First-principles data

hexagonal Gd2O2S(10-11) surface (11.8 Å film) was studied in r²SCAN, where its E_vac − E_VBM equals 2.2 eV.
Within rVV10, the neutral In vacancy (VIn) (site 4 of 8) in In8 S3 Se3 Te2 (No. 6) (32-atom cell, from the pure elements) is found to have an energy of formation of 2.0 eV.
Within r²SCAN+SOC, PdAu2Ag5 (Pbam) is found to have a near-Fermi-level density of states (DOS, window half-width ≈ 0.4 eV) of 0.280 states/eV per atom.
The neutral Ga vacancy (VGa) (site 2 of 3) in As5 Ga6 P1 (No. 115) (24-atom cell) was studied in r²SCAN-L, where its calculated largest energy gap near the Fermi level equals 0.820 eV and its calculated energy separation between the highest filled and lowest empty states equals 0.000 eV.
MgNi4P2 (R-3m) was studied in PBEsol+DMFT, where its calculated VBM–CBM gap equals 0.0 eV.
Within HSE03, the (010) surface of CsCl2 (C2/m) (9.4 Å film) is found to have a calculated VBM–CBM gap of 2.7 eV.
Ge substituting for Al (GeAl) in β1-Cu3Al (No. 225) (1 in 8) was studied in HSE12, where its near-Fermi-level density of states (DOS, window half-width ≈ 0.4 eV) equals 0.217 states/eV per atom.
Within r²SCAN, vanadium substituting for Nb in Cu2 Nb1 Ni9 (No. 123) (1 in 4) is found to have a near-Fermi-level density of states (DOS, window half-width ≈ 0.4 eV) of 0.935 states/eV per atom, a spin polarization P close to the Fermi level of -51.70 %, a net magnetic moment of the simulation cell (spin only) of 13.16 μB and a largest on-site spin moment of 0.688 μB.